Computed values

r2SCAN+rVV10 predicts that Li5BO4 (space group Cmcm, no. 63) has a ΔH_f of -2.27 eV atom⁻¹.